Calculated properties

Formula & Symmetry & Functional & Result \\
\hline
TaAgTl$_{2}$S$_{4}$ & C2/c & PBEsol, on the structure from r²SCAN+rVV10, of the electrons alone & refractive index in PBEsol 2.591; birefringence in PBEsol 0.052 \\
cobalt metavanadate & P$\bar{1}$ & PBEsol, on the structure from r²SCAN+U, of the electrons alone & refractive index in PBEsol 2.759 \\
Tl$_{4}$Se$_{2}$O$_{7}$ & Cm & PBEsol, on the structure from r²SCAN+rVV10, of the electrons alone & refractive index in PBEsol 2.179; birefringence in PBEsol 0.093 \\
Hg$_{3}$Li$_{2}$S$_{4}$ & P$\bar{1}$ & PBEsol, on the structure from r²SCAN+rVV10, of the electrons alone & refractive index in PBEsol 2.623; birefringence in PBEsol 0.539 \\